Computed values

We ran HSE06+D3 on Hf₃PtS₂Se₆ (P2/m, no. 10) and found that its shortest distance from Pt to its first shell of neighbours is 2.414 Å and its longest distance from Pt to its first shell of neighbours is 2.555 Å.

We ran vdW-DF on ordered ZrS₀.₅Te₁.₅ (Pm, no. 6) (remark: doubtful: it includes the strain energy of another functional's geometry) and found that its formation energy is -1.12 eV per atom.

We ran HSE06 on TaW₅Mo (Fmm2, no. 42) and found that its volume is 16.0 Å³ per atom.

When Fe₅Ga₄Si (P4/mmm, no. 123) (with the lattice vectors of Fe₅Al₄Si) is calculated with PBEsol+DMFT, the largest lasting moment of a d shell in the paramagnet is 0.674 μB, the largest instantaneous moment of a d shell is 1.796 μB and the mass enhancement of the quasiparticles is 1.692.

We ran r2SCAN on BaSn (R-3m, no. 166) and found that its density is 5.067 g/cm³, its mean distance to the nearest neighbour is 3.617 Å, its lattice constant a is 4.285 Å, its lattice constant c is 15.83 Å and its shortest distance from Sn to another atom is 3.617 Å.

We ran MACE-MPA-0 (machine-learned potential) on Ru₂FeAl (Fm-3m, no. 225) (remark: not the ground state) and found that its longitudinal speed of sound in a polycrystal is 6.609 km/s, its transverse speed of sound in a polycrystal is 3.613 km/s and its elastic Debye temperature is 504.4 K.

When Zr6RuGa2 (P-62m) is calculated with PBEsol, the elastic constant C33 is 165.6 GPa, the elastic constant C44 is 56.51 GPa, the Poisson's ratio (Hill average) is 0.314, the longitudinal speed of sound in a polycrystal is 5.028 km/s, the transverse speed of sound in a polycrystal is 2.620 km/s and the elastic Debye temperature is 323.6 K.

When GeSb4Se7 (P-3m1) (+1.5% uniaxial strain along [1-100], other dimensions held) is calculated with HSE06, the calculated smallest direct gap is 0.401 eV.

When TiAg₈ (I4/mmm, no. 139) is calculated with PBEsol+SOC, the density of states within about 0.2 eV of the Fermi level is 0.683 states/eV per atom, the largest spin moment on one atom is 0.838 μB and the largest orbital moment on one atom, in size is 0.008 μB.

When GePb₈C₃ (P3m1, no. 156) ((0001) in-plane biaxial strain of -0.5%) is calculated with HSE06, the calculated band gap is 0.00 eV.

We ran HSE06 on La₂MnAlO₆ (P4/mmm, no. 123) (remark: doubtful: the run may have ended in a false, metastable or unconverged electronic or spin state) and found that its calculated band gap is 0.00 eV.

We ran r2SCAN+D3(BJ)-ATM on C₄HN₅ (P2₁/c, no. 14) (ε_[100] = +0.5%, uniaxial) and found that its hole mass (harmonic mean over directions) is 5.665 m_e, its energy relative to the unstrained cell is 0.006 meV/atom and its uniaxial stress, positive in tension is 0.052 GPa.

When Zr₂V₂B₃ (C2/m, no. 12) (with the lattice vectors of Zr₂V₂C₃) is calculated with r2SCAN, the density of states within about 0.2 eV of the Fermi level is 0.712 states/eV per atom.

We ran r2SCAN+D3(BJ) on TaS₂H (R3m, no. 160) and found that its electron effective mass is 0.66 electron masses.

When Hg₃S₂Se (P6₃mc, no. 186) ((0001) in-plane biaxial strain of +1%) is calculated with MS0, the energy relative to the unstrained cell is 1.423 meV/atom and the mean in-plane stress, positive in tension is 0.891 GPa.

We ran SCAN+rVV10 on InScSe₂ (C2/m, no. 12) (remark: doubtful: it includes the strain energy of another functional's geometry) and found that its formation energy is -1.30 eV per atom.

We ran PBEsol+DMFT on Hf₃Co₄Ga (P4/mmm, no. 123) and found that its calculated band gap is 0.00 eV.

We ran r2SCAN on ordered Ge₂.₅Si₀.₅C₂ (Imm2, no. 44) (pressure: 6 GPa) and found that its density of states within about 0.2 eV of the Fermi level is 0.222 states/eV per atom.

We ran vdW-DF-cx on CdLi₂SiTe₄ (I-42m, no. 121) and found that its volume is 30.8 Å³ per atom.

We ran LDA on Ta2Mo4C3 (C2/m) (-2.4% biaxial strain in the (001) plane) and found that its density of states within about 0.2 eV of the Fermi level is 0.416 states/eV per atom.

We ran r2SCAN on Cs₂FeF₅ (P4/mmm, no. 123) and found that its formation energy is -2.90 eV per atom.

We ran LDA+SOC on 1T-NbS2 (P-3m1) (+2% uniaxial strain along [11-20]) and found that its density of states within about 0.2 eV of the Fermi level is 0.638 states/eV per atom and its mean Fermi velocity is 4.284 10⁵ m/s.

We ran r2SCAN on Hf3NbAl12 (Im-3m) (on the lattice of Ti3NbAl12) and found that its mean distance to the nearest neighbour is 2.793 Å and its mean distance from the Hf site to its 12 nearest neighbours is 2.802 Å.

When In2AlGaS4 (P1) is calculated with PBEsol, the volume is 23.1 Å³ per atom.

When CuTeAsSe (R3m, no. 160) is calculated with PBEsol (remark: doubtful: the gap is so narrow that the bands may be inverted), the hole mass (harmonic mean over directions) is 0.337 m_e.

We ran PET-OMat-S (machine-learned potential) on ordered MnIr₂In₀.₅Al₀.₅ (P4/mmm, no. 123) and found that its elastic constant C44 is 127.5 GPa, its Poisson's ratio (Hill average) is 0.315, its longitudinal speed of sound in a polycrystal is 4.810 km/s, its transverse speed of sound in a polycrystal is 2.502 km/s and its elastic Debye temperature is 340.3 K.

We ran PBEsol on RbGaTe₂ (Ama2, no. 40) and found that its volume is 42.1 Å³ per atom.

When Ga5Al2Sb7 (I-4m2) (-1.2% uniaxial strain along [001]) is calculated with PBEsol, the hole mass (harmonic mean over directions) is 0.059 m_e, the energy relative to the unstrained cell is 0.767 meV/atom and the uniaxial stress, positive in tension is -0.661 GPa.

When Rh₃ReAs₄ (Pm, no. 6) ((001) in-plane biaxial strain of +1%) is calculated with HSE06, the calculated band gap is 0.00 eV.

We ran PBEsol on TlCuSe (P63/mmc) (remark: doubtful) and found that its transverse speed of sound in a polycrystal is 1.516 km/s and its elastic Debye temperature is 178.8 K.

We ran r2SCAN+D3(BJ) on K₂SiH₆ (Fm-3m, no. 225) and found that its formation energy is -0.28 eV per atom.

When C3H3IO2 (Cmce) (at 1 GPa) is calculated with PBEsol0, the calculated smallest direct gap is 4.191 eV.